compound; case; theory; remark; shortest Cl–Co bond length to the surface [Å]; distance from Cl to the farthest surface Co atom bonded to it [Å]; height z (z = 0 at the top heavy atom of the adsorbate-free surface) [Å]
bare Co(0001); Cl atom (bonded to 3 Co of the surface) of reacted MoCl5 (split into Cl4Mo (on Co) and Cl (on Co)), coverage 1.19 per nm²; r²SCAN+rVV10; other products may be lower; 2.28; 2.40; 1.9